DFT results

Calculations on Nd2NF3 (C2/m) with r2SCAN yield a hole effective mass along b of 0.77 m_e and a hole eff. mass (c direction) of 12 m_e.